[DFT (r2SCAN)] thiospinel MgTi2S4: magnetic moment = 0.29 μB/atom
[r²SCAN+U] KRa2Cr2F11 (No. 139): magnetic moment = 0.00 μB/atom